Simulation summary

crystal; symmetry; system; functional; computed bandgap energy [eV]; measured
orthorhombic BaPb3S4; Cmmm; +0.8% [010] uniaxial strain; EV93; 1.41; -
CuCNTe; R3m; -; LDA; 1.35; -
Mg2Pb3S5; R-3m; -2% uniaxial strain along [1-100]; PBEsol0; 0.92; -
YScZnNi; F-43m; -; PBEsol+DMFT; 0.00; -
AlB2-type TiB2; P6/mmm; +2.4% biaxial strain in the (10-10) plane, other dimensions held; HSEsol; 0.00; unstrained TiB2 (P6/mmm): band gap = 0 eV (a metal, no gap)
tetragonal Ni2CuIn; P4/mmm; -; WC; 0.00; -
tetragonal SrIr2In2; I4/mmm; -; r²SCAN+rVV10; 0.00; -
hexagonal GaAg3; P-6m2; -; HSE06; 0.00; -